rev-vdW-DF2 run on Ta₃NiGe₂Si₂ (Pmm2, No. 25) (remark: doubtful: it includes the strain energy of another functional's geometry) finished: formation energy = -0.16 eV per atom